First-principles data

We ran PBEsol on trigonal ZnYKCl₆ in No. 149 and found that its Hill-averaged shear modulus G_H is 7.01 GPa, its VRH-averaged elastic modulus E is 18.52 GPa, its C11 is 38.24 GPa, its C12 is 19.75 GPa and its C13 is 12.06 GPa. We ran PET-OMat-S (machine-learned potential) on monoclinic Cu₂InLuTe₄ in No. 10 and found that its Hill-averaged shear modulus G_H is 17.34 GPa, its VRH-averaged elastic modulus E is 45.50 GPa, its Poisson's ratio (Voigt–Reuss–Hill average) is 0.312, its aggregate compressional wave velocity V_P is 3.029 km/s, its transverse sound velocity v_t of the polycrystalline aggregate is 1.585 km/s and its Debye characteristic temperature from elastic data is 174.1 K. We ran rVV10 on monoclinic C₂₈H₁₀F₈Se₄ in No. 14 and found that its Hill-averaged shear modulus G_H is 4.81 GPa, its VRH-averaged elastic modulus E is 13.11 GPa and its Poisson's ratio (Voigt–Reuss–Hill average) is 0.362. When rhombohedral ScSrS₂ in No. 166 is calculated with PET-OMAD-S (machine-learned potential), the Hill-averaged shear modulus G_H is 47.32 GPa, the VRH-averaged elastic modulus E is 117.8 GPa, the C11 is 132.6 GPa, the C12 is 39.18 GPa, the C13 is 55.74 GPa and the C33 is 128.3 GPa. We ran PET-OMat-S (machine-learned potential) on Hf2Mn2N in Cmmm and found that its Hill-averaged shear modulus G_H is 78.63 GPa, its VRH-averaged elastic modulus E is 198.5 GPa, its Poisson's ratio (Voigt–Reuss–Hill average) is 0.262, its aggregate compressional wave velocity V_P is 4.612 km/s, its transverse sound velocity v_t of the polycrystalline aggregate is 2.618 km/s and its Debye characteristic temperature from elastic data is 360.3 K. When rhombohedral Be₂Cd₃Te₅ in No. 160 is calculated with SevenNet-l3i5 (machine-learned potential), the Hill-averaged shear modulus G_H is 14.49 GPa, the VRH-averaged elastic modulus E is 38.71 GPa, the C11 is 57.33 GPa, the C12 is 30.12 GPa, the C13 is 24.83 GPa and the C33 is 80.13 GPa. When SrCu2Se2 in C2/c is calculated with PBEsol, the Hill-averaged shear modulus G_H is 15.76 GPa, the VRH-averaged elastic modulus E is 42.97 GPa, the Poisson's ratio (Voigt–Reuss–Hill average) is 0.363, the aggregate compressional wave velocity V_P is 3.636 km/s and the transverse sound velocity v_t of the polycrystalline aggregate is 1.684 km/s. We ran SevenNet-l3i5 (machine-learned potential) on rhombohedral Nb₃Al₄C₆ in No. 166 and found that its Hill-averaged shear modulus G_H is 115.7 GPa, its VRH-averaged elastic modulus E is 291.6 GPa, its C11 is 355.5 GPa, its C12 is 152.0 GPa, its C13 is 107.1 GPa and its C33 is 380.6 GPa. We ran SevenNet-0 (machine-learned potential) on Ni4Sn3Bi in Cm and found that its Hill-averaged shear modulus G_H is 28.07 GPa, its VRH-averaged elastic modulus E is 77.05 GPa, its Poisson's ratio (Voigt–Reuss–Hill average) is 0.372, its aggregate compressional wave velocity V_P is 3.859 km/s, its transverse sound velocity v_t of the polycrystalline aggregate is 1.741 km/s and its Debye characteristic temperature from elastic data is 223.3 K. We ran PET-OMat-S (machine-learned potential) on RhIn2 in Fm-3m and found that its Hill-averaged shear modulus G_H is 28.47 GPa, its VRH-averaged elastic modulus E is 77.36 GPa, its C11 is 128.9 GPa, its C12 is 72.07 GPa, its C44 is 28.50 GPa and its Poisson's ratio (Voigt–Reuss–Hill average) is 0.358. When tetragonal PdTi₂Sb₃ in No. 115 is calculated with PET-OMat-S (machine-learned potential), the Hill-averaged shear modulus G_H is 34.55 GPa, the VRH-averaged elastic modulus E is 92.51 GPa, the C11 is 122.2 GPa, the C12 is 103.2 GPa, the C13 is 63.59 GPa and the C33 is 156.5 GPa. When cubic IrMoNb₂ in No. 225 is calculated with PET-OMat-S (machine-learned potential), the Hill-averaged shear modulus G_H is 78.77 GPa, the VRH-averaged elastic modulus E is 212.0 GPa, the C11 is 330.8 GPa, the C12 is 177.4 GPa, the C44 is 80.19 GPa and the Poisson's ratio (Voigt–Reuss–Hill average) is 0.345. We ran PET-MAD-S 1.6 (machine-learned potential) on tetragonal Ba₂HFBr₂ in No. 115 and found that its Hill-averaged shear modulus G_H is 18.85 GPa, its VRH-averaged elastic modulus E is 48.12 GPa, its C11 is 65.03 GPa, its C12 is 19.67 GPa, its C13 is 27.04 GPa and its C33 is 47.05 GPa. When WNi3 in P21/m is calculated with MACE-MPA-0 (machine-learned potential), the Hill-averaged shear modulus G_H is 102.8 GPa, the VRH-averaged elastic modulus E is 270.3 GPa, the Poisson's ratio (Voigt–Reuss–Hill average) is 0.314, the aggregate compressional wave velocity V_P is 5.521 km/s, the transverse sound velocity v_t of the polycrystalline aggregate is 2.876 km/s and the Debye characteristic temperature from elastic data is 418.3 K. When rhombohedral Kr (krypton) in No. 166 is calculated with rVV10, the Hill-averaged shear modulus G_H is 2.71 GPa, the VRH-averaged elastic modulus E is 6.97 GPa, the structural energy difference ΔE relative to the fcc phase is -0.01 meV/atom and the Poisson's ratio (Voigt–Reuss–Hill average) is 0.286. We ran PET-OMat-S (machine-learned potential) on trigonal Co₂NiHf₃ in No. 164 and found that its Hill-averaged shear modulus G_H is 24.65 GPa, its VRH-averaged elastic modulus E is 70.10 GPa, its C11 is 206.1 GPa, its C12 is 121.7 GPa, its C13 is 135.2 GPa and its C33 is 161.3 GPa. We ran PBEsol on orthorhombic Ca₄SeTe₃ in No. 65 and found that its Hill-averaged shear modulus G_H is 27.19 GPa, its VRH-averaged elastic modulus E is 67.33 GPa, its Poisson's ratio (Voigt–Reuss–Hill average) is 0.238, its aggregate compressional wave velocity V_P is 4.269 km/s and its transverse sound velocity v_t of the polycrystalline aggregate is 2.503 km/s. When CFN in I4mm is calculated with PET-MAD-S 1.6+D3(BJ) (machine-learned potential), the Hill-averaged shear modulus G_H is 3.01 GPa, the VRH-averaged elastic modulus E is 8.05 GPa, the C11 is 10.54 GPa, the C12 is 9.71 GPa, the C13 is 1.42 GPa and the C33 is 30.18 GPa. When orthorhombic Al₄CuMn₃ in No. 47 is calculated with SevenNet-l3i5 (machine-learned potential), the Hill-averaged shear modulus G_H is 39.17 GPa, the VRH-averaged elastic modulus E is 107.6 GPa, the Poisson's ratio (Voigt–Reuss–Hill average) is 0.374, the aggregate compressional wave velocity V_P is 5.951 km/s, the transverse sound velocity v_t of the polycrystalline aggregate is 2.671 km/s and the Debye characteristic temperature from elastic data is 384.3 K. When cubic SnY₃N in No. 221 is calculated with SevenNet-l3i5 (machine-learned potential), the Hill-averaged shear modulus G_H is 41.36 GPa, the VRH-averaged elastic modulus E is 106.7 GPa, the C11 is 141.5 GPa, the C12 is 56.02 GPa, the C44 is 40.47 GPa and the Poisson's ratio (Voigt–Reuss–Hill average) is 0.290. When rhombohedral In₇As₃Bi₄ in No. 160 is calculated with PET-OMAD-S (machine-learned potential), the Hill-averaged shear modulus G_H is 15.83 GPa, the VRH-averaged elastic modulus E is 42.05 GPa, the C11 is 62.91 GPa, the C12 is 29.93 GPa, the C13 is 27.24 GPa and the C33 is 73.32 GPa. We ran PET-OMAD-S (machine-learned potential) on trigonal PdSnTe₃Se in No. 156 and found that its Hill-averaged shear modulus G_H is 16.06 GPa, its VRH-averaged elastic modulus E is 44.36 GPa, its C11 is 96.69 GPa, its C12 is 48.44 GPa, its C13 is 51.21 GPa and its C33 is 71.34 GPa. When monoclinic BiAg₂LaS₄ in No. 10 is calculated with MACE-MPA-0 (machine-learned potential), the Hill-averaged shear modulus G_H is 10.79 GPa, the VRH-averaged elastic modulus E is 30.43 GPa, the Poisson's ratio (Voigt–Reuss–Hill average) is 0.411, the aggregate compressional wave velocity V_P is 3.386 km/s, the transverse sound velocity v_t of the polycrystalline aggregate is 1.319 km/s and the Debye characteristic temperature from elastic data is 156.2 K. When rhombohedral Sb₂S₂Se in No. 166 is calculated with r2SCAN+D3(BJ), the Hill-averaged shear modulus G_H is 22.49 GPa, the VRH-averaged elastic modulus E is 56.05 GPa, the C11 is 95.47 GPa, the C12 is 31.55 GPa and the C13 is 18.84 GPa. When rhombohedral Al₄CuCo₂Ru in No. 166 is calculated with MACE-MPA-0 (machine-learned potential), the Hill-averaged shear modulus G_H is 76.85 GPa, the VRH-averaged elastic modulus E is 200.5 GPa, the C11 is 295.8 GPa, the C12 is 121.0 GPa, the C13 is 92.81 GPa and the C33 is 331.4 GPa. We ran SevenNet-0 (machine-learned potential) on hexagonal HfZr₃Sb₂As₂ in No. 187 and found that its Hill-averaged shear modulus G_H is 25.55 GPa, its VRH-averaged elastic modulus E is 70.37 GPa, its C11 is 108.5 GPa, its C12 is 77.33 GPa, its C13 is 94.01 GPa and its C33 is 136.8 GPa. When rhombohedral Cr₂CdGeO₆ in No. 146 (on the lattice of CdCr2SnO6) is calculated with SevenNet-0 (machine-learned potential), the Hill-averaged shear modulus G_H is 56.66 GPa, the VRH-averaged elastic modulus E is 147.6 GPa, the C11 is 223.1 GPa, the C12 is 107.9 GPa, the C13 is 69.25 GPa and the C33 is 191.5 GPa. We ran MACE-MPA-0 (machine-learned potential) on tetragonal In₃Pd₄ in No. 139 and found that its Hill-averaged shear modulus G_H is 17.78 GPa, its VRH-averaged elastic modulus E is 50.01 GPa, its C11 is 96.70 GPa, its C12 is 94.62 GPa, its C13 is 71.45 GPa and its C33 is 135.3 GPa. When Ca4Cu8GaGeAs6 in I-42m is calculated with PET-OMAD-S (machine-learned potential), the Hill-averaged shear modulus G_H is 34.05 GPa, the VRH-averaged elastic modulus E is 89.60 GPa, the C11 is 120.6 GPa, the C12 is 54.06 GPa, the C13 is 59.03 GPa and the C33 is 148.2 GPa. When tetragonal Co₃Ru₃TiTa in No. 115 is calculated with SevenNet-0 (machine-learned potential), the Hill-averaged shear modulus G_H is 38.04 GPa, the VRH-averaged elastic modulus E is 107.8 GPa, the C11 is 243.0 GPa, the C12 is 214.2 GPa, the C13 is 193.3 GPa and the C33 is 261.1 GPa. When tetragonal NiAg₂SiTe₄ in No. 121 is calculated with MACE-MPA-0 (machine-learned potential), the Hill-averaged shear modulus G_H is 13.84 GPa, the VRH-averaged elastic modulus E is 37.66 GPa, the C11 is 55.65 GPa, the C12 is 38.30 GPa, the C13 is 39.69 GPa and the C33 is 59.45 GPa. When La2Si2O7 in P21 is calculated with SevenNet-0 (machine-learned potential), the Hill-averaged shear modulus G_H is 63.58 GPa, the VRH-averaged elastic modulus E is 157.1 GPa, the Poisson's ratio (Voigt–Reuss–Hill average) is 0.236, the aggregate compressional wave velocity V_P is 5.663 km/s, the transverse sound velocity v_t of the polycrystalline aggregate is 3.331 km/s and the Debye characteristic temperature from elastic data is 483.5 K.